[LAK on r²SCAN geometries] low-density amorphous InGaZnO4 (4.75 g/cm³), O atom (bonded to 1 In and 2 Ga; 2.92 Å from the defect) at an O vacancy (charge 0; the missing O was bonded to 3 In; nearest metals In at 1.8 Å, In at 1.9 Å, In at 2.3 Å, Ga at 3.2 Å and Zn at 3.6 Å) (remark: such values missed their lab check; a learned potential made the glass): nuclear quadrupole coupling constant C_Q of ¹⁷O = 5.66 MHz
[r2SCAN meta-GGA] amorphous phase of In-Ga-Zn-O with 1:3:6 cation stoichiometry, O atom (bonded to 1 Ga and 3 Zn; 3.52 Å from the defect) at an O vacancy holding one H (charge -1; as H on metal; the missing O was bonded to 1 In, 1 Ga and 2 Zn; nearest metals Ga at 1.9 Å, Zn at 2.0 Å, Zn at 2.3 Å, In at 2.9 Å and Zn at 3.5 Å) (remark: such values missed their lab check; a learned potential made the glass; it may ionize in a larger cell; metals trap two of the electrons, and in HSE06 such forms are almost never as stable as charge +1): nuclear quadrupole coupling constant C_Q of ¹⁷O = 3.28 MHz, η (EFG) = 0.69
[LAK on r²SCAN geometries] amorphous In-Ga oxide (In:Ga = 1:2), O atom (bonded to 1 In and 2 Ga; 3.78 Å from the defect) at interstitial H (charge -1; as a hydroxyl; nearest metals In at 2.6 Å, In at 2.8 Å, Ga at 2.9 Å, Ga at 3.0 Å and Ga at 3.4 Å) (remark: such values missed their lab check; a learned potential made the glass; metals trap two of the electrons, and in HSE06 such forms are almost never as stable as charge +1): nuclear quadrupole coupling constant C_Q of ¹⁷O = 3.02 MHz
[HSE06 on r²SCAN geometries] amorphous Ga-Zn oxide (Ga:Zn = 1:1), O atom (bonded to 2 Ga and 1 Zn; 3.18 Å from the defect) at an O vacancy (charge 0; the missing O was bonded to 2 Ga and 1 Zn; nearest metals Zn at 1.6 Å, Ga at 1.6 Å, Ga at 2.7 Å, Zn at 3.7 Å and Ga at 3.7 Å) (remark: such values missed their lab check; a learned potential made the glass): nuclear quadrupole coupling constant C_Q of ¹⁷O = 5.84 MHz
[HSE06 on r²SCAN geometries] amorphous phase of In-Ga-Zn-O with 1:4:1 cation stoichiometry, O atom (bonded to 4 Ga; 3.52 Å from the defect) at an O vacancy holding two H (charge 0; as two H on metals; the missing O was bonded to 3 Ga; nearest metals Ga at 1.8 Å, Ga at 2.0 Å, Ga at 2.4 Å, Ga at 2.8 Å and Zn at 3.2 Å) (remark: such values missed their lab check; a learned potential made the glass): nuclear quadrupole coupling constant C_Q of ¹⁷O = 3.40 MHz
[r2SCAN meta-GGA] amorphous phase of In-Ga-Zn-O with 1:1:2 cation stoichiometry, O atom (bonded to 4 In; 2.86 Å from the defect) at an O vacancy holding two H (charge 0; as two H on metals; the missing O was bonded to 2 In and 2 Zn; nearest metals Zn at 1.8 Å, In at 2.2 Å, In at 2.4 Å, Zn at 3.0 Å and Ga at 3.4 Å) (remark: such values missed their lab check; a learned potential made the glass; the sign means little, as η is near 1): nuclear quadrupole coupling constant C_Q of ¹⁷O = -1.10 MHz, η (EFG) = 0.91
[r2SCAN meta-GGA] non-crystalline In-Zn oxide of metal composition In:Zn = 1:3, O atom (bonded to 1 In and 3 Zn; 3.60 Å from the defect) at an O vacancy holding one H (charge -1; as H on metal; the missing O was bonded to 1 In and 3 Zn; nearest metals Zn at 1.5 Å, Zn at 2.0 Å, Zn at 2.1 Å, In at 2.1 Å and In at 3.5 Å) (remark: such values missed their lab check; a learned potential made the glass; it may ionize in a larger cell; metals trap two of the electrons, and in HSE06 such forms are almost never as stable as charge +1): nuclear quadrupole coupling constant C_Q of ¹⁷O = 2.23 MHz, η (EFG) = 0.34
[r2SCAN meta-GGA] amorphous phase of In-Ga-Zn-O with 2:1:1 cation stoichiometry, O atom (bonded to 1 In and 2 Ga; 2.65 Å from the defect) at an O vacancy holding two H (charge 0; as two H on metals; the missing O was bonded to 1 In, 1 Ga and 2 Zn; nearest metals In at 1.9 Å, Ga at 2.0 Å, Zn at 2.1 Å, Zn at 2.2 Å and Zn at 3.6 Å) (remark: such values missed their lab check; a learned potential made the glass; the sign means little, as η is near 1): nuclear quadrupole coupling constant C_Q of ¹⁷O = 4.43 MHz, η (EFG) = 0.90
[HSE06 on r²SCAN geometries] non-crystalline In-Zn oxide of metal composition In:Zn = 1:5, O atom (bonded to 4 Zn; 3.30 Å from the defect) at interstitial H (charge -1; as a hydroxyl; nearest metals Zn at 2.4 Å, Zn at 2.4 Å, Zn at 2.6 Å, Zn at 2.8 Å and Zn at 2.9 Å) (remark: such values missed their lab check; a learned potential made the glass; it may ionize in a larger cell; metals trap two of the electrons, and in HSE06 such forms are almost never as stable as charge +1; includes a lasting rearrangement of the glass): nuclear quadrupole coupling constant C_Q of ¹⁷O = 1.10 MHz
[r²SCAN with semicore states] amorphous phase of In-Ga-Zn-O with 1:3:2 cation stoichiometry, O atom (bonded to 3 Ga at 1.83 to 1.96 Å), defect-free, quenched sample 1 (remark: such values missed their lab check; a learned potential made the glass): nuclear quadrupole coupling constant C_Q of ¹⁷O = 4.42 MHz
[LAK on r²SCAN geometries] amorphous phase of In-Ga-Zn-O with 4:1:1 cation stoichiometry, O atom (bonded to 2 In and 1 Ga; 2.68 Å from the defect) at an O vacancy holding two H (charge +2; as one H on metal and a hydroxyl; the missing O was bonded to 3 In and 1 Ga; nearest metals In at 2.2 Å, In at 2.2 Å, In at 2.3 Å, Ga at 2.4 Å and In at 3.1 Å) (remark: such values missed their lab check; a learned potential made the glass): nuclear quadrupole coupling constant C_Q of ¹⁷O = 4.98 MHz
[LAK on r²SCAN geometries] amorphous phase of In-Ga-Zn-O with 1:2:1 cation stoichiometry, O atom (bonded to 1 Ga and 3 Zn; 3.31 Å from the defect) at interstitial H (charge +1; as a hydroxyl; nearest metals Zn at 2.4 Å, Ga at 2.4 Å, In at 2.4 Å, Ga at 2.8 Å and In at 2.8 Å) (remark: such values missed their lab check; a learned potential made the glass): nuclear quadrupole coupling constant C_Q of ¹⁷O = -1.99 MHz
[HSE06 on r²SCAN geometries] non-crystalline In-Zn oxide of metal composition In:Zn = 1:2, O atom (bonded to 2 In and 2 Zn; 3.24 Å from the defect) at interstitial H (charge -1; as a hydroxyl; nearest metals Zn at 2.4 Å, In at 2.4 Å, In at 2.8 Å, Zn at 3.0 Å and In at 3.0 Å) (remark: such values missed their lab check; a learned potential made the glass; it may ionize in a larger cell; metals trap two of the electrons, and in HSE06 such forms are almost never as stable as charge +1): nuclear quadrupole coupling constant C_Q of ¹⁷O = 2.19 MHz
[LAK on r²SCAN geometries] amorphous phase of In-Ga-Zn-O with 2:1:2 cation stoichiometry, O atom (bonded to 1 In and 2 Zn; to 1 In, 1 Ga and 2 Zn without the defect; 3.40 Å from the defect) at interstitial H (charge +1; as a hydroxyl; nearest metals Ga at 2.4 Å, In at 2.4 Å, In at 2.7 Å, Zn at 2.8 Å and Zn at 3.0 Å) (remark: such values missed their lab check; a learned potential made the glass): nuclear quadrupole coupling constant C_Q of ¹⁷O = 3.77 MHz
[HSE06 on r²SCAN geometries] amorphous phase of In-Ga-Zn-O with 10:1:1 cation stoichiometry, O atom (bonded to 3 In and 1 Zn; 2.22 Å from the defect) at an O vacancy (charge +2; the missing O was bonded to 3 In; nearest metals In at 2.3 Å, In at 2.5 Å, In at 3.0 Å, In at 3.2 Å and In at 3.5 Å) (remark: such values missed their lab check; a learned potential made the glass): nuclear quadrupole coupling constant C_Q of ¹⁷O = 2.78 MHz
[LAK on r²SCAN geometries] non-crystalline In-Ga oxide of metal composition In:Ga = 2:1, O atom (bonded to 4 In; 2.40 Å from the defect) at interstitial H (charge +1; as a hydroxyl; nearest metals In at 2.5 Å, In at 2.6 Å, Ga at 2.6 Å, In at 2.6 Å and In at 2.7 Å) (remark: such values missed their lab check; a learned potential made the glass): nuclear quadrupole coupling constant C_Q of ¹⁷O = 2.49 MHz
[LAK on r²SCAN geometries] amorphous phase of In-Ga-Zn-O with 5:1:3 cation stoichiometry, O atom (bonded to 3 In; 3.47 Å from the defect) at interstitial H (charge -1; as a hydroxyl; nearest metals Zn at 2.6 Å, In at 2.8 Å, In at 2.9 Å, In at 3.1 Å and In at 3.1 Å) (remark: such values missed their lab check; a learned potential made the glass; metals trap two of the electrons, and in HSE06 such forms are almost never as stable as charge +1; includes a lasting rearrangement of the glass): nuclear quadrupole coupling constant C_Q of ¹⁷O = 3.99 MHz
[LAK on r²SCAN geometries] amorphous In-Zn oxide (In:Zn = 5:1), O atom (bonded to 3 In; 3.63 Å from the defect) at an O vacancy (charge +2; the missing O was bonded to 3 In and 1 Zn; nearest metals Zn at 2.5 Å, In at 2.6 Å, In at 2.7 Å, In at 2.7 Å and In at 3.0 Å) (remark: such values missed their lab check; a learned potential made the glass): nuclear quadrupole coupling constant C_Q of ¹⁷O = 5.01 MHz
[HSE06 on r²SCAN geometries] non-crystalline In-Ga oxide of metal composition In:Ga = 1:1, O atom (bonded to 2 In at 2.00 to 2.04 Å), defect-free, quenched sample 4 (remark: such values missed their lab check; a learned potential made the glass): nuclear quadrupole coupling constant C_Q of ¹⁷O = 6.13 MHz
[r2SCAN meta-GGA] non-crystalline In-Zn oxide of metal composition In:Zn = 1:1, O atom (of a hydroxyl; neighbours Zn at 1.96 Å (which has 4 O), Zn at 2.03 Å (5 O), Zn at 2.04 Å (4 O); H at 1.031 Å; 1.03 Å from the defect) at interstitial H (charge -1; as a hydroxyl; nearest metals Zn at 2.5 Å, Zn at 2.6 Å, Zn at 2.7 Å, In at 2.8 Å and Zn at 3.0 Å) (remark: such values missed their lab check; a learned potential made the glass; it may ionize in a larger cell; metals trap two of the electrons, and in HSE06 such forms are almost never as stable as charge +1; includes a lasting rearrangement of the glass): nuclear quadrupole coupling constant C_Q of ¹⁷O = -2.87 MHz, η (EFG) = 0.48
[r2SCAN meta-GGA] amorphous phase of In-Ga-Zn-O with 3:2:1 cation stoichiometry, O atom (bonded to 2 In and 1 Ga; 2.09 Å from the defect) at an O vacancy holding one H (charge -1; as H on metal; the missing O was bonded to 3 In and 1 Ga; nearest metals Ga at 1.6 Å, In at 1.7 Å, In at 2.3 Å, In at 2.5 Å and Ga at 3.7 Å) (remark: such values missed their lab check; a learned potential made the glass; it may ionize in a larger cell; metals trap two of the electrons, and in HSE06 such forms are almost never as stable as charge +1): nuclear quadrupole coupling constant C_Q of ¹⁷O = 5.41 MHz, η (EFG) = 0.09